Computed values

crystal; space group; case; experiment; theory; remark; result
Ru4Pd4SbAs3; P-43m, cubic; -; -; r²SCAN; -; volume 16.5 A^3/atom
HfMn4Ga intermetallic; F-43m, cubic; Cd at the Ga position, 1/4 substitution; -; PBEsol+DMFT; doubtful: the result may owe much to the strain of another method's geometry; "highest long-lived on-site d-electron moment in the paramagnetic (PM) phase 2.010 Bohr magnetons; maximum instantaneous local moment of a d shell 2.762 Bohr magnetons"
BaCa3La2N4 (barium calcium lanthanum nitride); Pm, monoclinic; -; -; rev-vdW-DF2; -; calculated electronic band gap 0.00 eV
bismuth; P63/mmc, hexagonal; neutral monovacancy, 32-atom cell, μ_i = μ_i(pure element); Bi (rhombohedral, R-3m): vacancy formation energy = 0.35 eV; SG4; doubtful: it includes the strain energy of another functional's geometry; ΔE_f 1.62 eV
SrYSe2F; P4/nmm; (100) surface, 6.1 Å film; -; HISS; -; ionization energy 5.32 eV
Pd6Al5 intermetallic; Immm, orthorhombic; (001) surface plane, d_slab = 12.9 Å; -; v2-sregTM; -; WF 4.82 eV
Ce4Te3SeF4; I4mm; -; -; SevenNet-0 (machine-learned potential); -; ΔH_f -2.56 eV atom⁻¹
TaSiP; P4/nmm; (100) surface, 8.5 Å film; -; HSE06; -; WF 4.74 eV
BaPbOsO6; P312; -; -; mBJ; -; "calculated largest E_g near the Fermi energy 0.904 eV; calculated E_gap (HOMO-LUMO) 0.904 eV"
Fe2Pt2Ni3 intermetallic; C2/m, monoclinic; (100) surface plane, d_slab = 4.1 Å; -; BEEF-vdW; -; WF 4.91 eV
MgCdZn4O6 (magnesium cadmium zinc oxide); P3, trigonal; neutral Zn vacancy (site 2 of 2), 36-atom cell, μ_i = μ_i(pure element); -; LDA; doubtful: it includes the strain energy of another functional's geometry; ΔE_f 6.49 eV
Ru2Ir3Co2 intermetallic; C2/m, monoclinic; (100) surface plane, d_slab = 13.0 Å; -; GGA-PBEsol; -; WF 4.94 eV
PtAgF4 (platinum silver fluoride); Fmmm, orthorhombic; Rh at the Pt position, 1/4 substitution; -; GGA-PBEsol; -; "electronic density of states near the Fermi level (within about 0.4 eV) 0.844 states/eV per atom; spin polarization near the Fermi level -33.01 %; total magnetic moment per cell 4.779 Bohr magnetons"
Bi2In2Sb2Te9; C2/m, monoclinic; nanosheet, 1L; -; SOGGA; -; ionization energy 5.07 eV
α-lanthanum metaborate; -; -; -; rVV10; -; "calculated largest E_g near the Fermi energy 4.798 eV; calculated E_gap (HOMO-LUMO) 4.798 eV"
TiMn2Pt3 intermetallic; Cmmm, orthorhombic; -; -; LDA; not the ground state; "electronic density of states near the Fermi level (within about 0.4 eV) 0.814 states/eV per atom; spin polarization near the Fermi level -20.12 %; max. atomic spin moment m_s 3.615 Bohr magnetons"
Ga3N2P; P3m1, trigonal; (11-20) surface plane, d_slab = 10.2 Å; -; v2-sregTM; -; ionization energy 4.77 eV
YZr5N6 (yttrium zirconium nitride); C2/m, monoclinic; (010) surface plane, d_slab = 4.9 Å; -; GGA-PBEsol; -; WF 3.14 eV
Ca2PtAu intermetallic; Amm2, orthorhombic; (010) surface plane, d_slab = 3.9 Å; -; LDA; -; WF 2.81 eV
ilmenite-type ZnTiO3; R-3; Si substituting for Zn, 1 in 8; -; GGA-PBEsol; -; "total magnetic moment per cell 2 Bohr magnetons; max. atomic spin moment m_s 0.275 Bohr magnetons"
Pd7Cu4In intermetallic; P-1, triclinic; -; -; GGA-PBEsol; -; bulk modulus 179 GPa
Mg2ZnAl3Sb3Te3; Cm, monoclinic; -; -; GGA-PBEsol; -; bulk modulus 46 GPa
LaAu2Ag2 intermetallic; I4/mmm, tetragonal; (101) surface plane, d_slab = 11.5 Å; -; r2SCAN+SOC; -; electronic density of states near the Fermi level (within about 0.2 eV) 0.455 states/eV per atom
YGaSe2 (yttrium gallium selenide); R-3m, rhombohedral; (11-20) surface plane, d_slab = 4.0 Å; -; HSE06; -; calculated electronic band gap 2.55 eV
RhGaSb (rhodium gallium antimonide); F-43m, cubic; neutral Rh on the Sb site, 24 atoms per supercell; -; r²SCAN; -; electronic density of states near the Fermi level (within about 0.4 eV) 0.445 states/eV per atom
ZrTi3Te8 (zirconium titanium telluride); -; nanosheet; -; HSE06; -; E_vac − E_CBM 4.81 eV
Cs8SeCl5Br2; Imma, orthorhombic; intermediate pair configuration; -; PET-OMat-S (machine-learned potential); -; E(pair) − E(isolated defects) 0.252 eV
Ag3AsSe4; P-43m, cubic; neutral Ag on the Se site, 32 atoms per supercell; -; r2SCAN-L; -; electronic density of states near the Fermi level (within about 0.4 eV) 0.348 states/eV per atom
bismuth monobromide; P-1, triclinic; Sn at the Bi position (site 1 of 4), 1/16 substitution; -; LDA; -; "total magnetic moment per cell 0.999 Bohr magnetons; max. atomic spin moment m_s 0.222 Bohr magnetons"
TiCu2Al; P4mm; -; -; LDA; -; electronic density of states near the Fermi level (within about 0.4 eV) 0.470 states/eV per atom
MgY2Sc intermetallic; P4mm, tetragonal; (110) surface plane, d_slab = 7.4 Å; -; SCAN+rVV10; doubtful: it includes the strain energy of another functional's geometry; E_surf 1.15 J/m^2
Pb7SnSe3Te5; P1, triclinic; neutral Pb vacancy (site 6 of 7), 32-atom cell, μ_i = μ_i(pure element); -; HSE06; doubtful: it includes the strain energy of another functional's geometry; ΔE_f 1.67 eV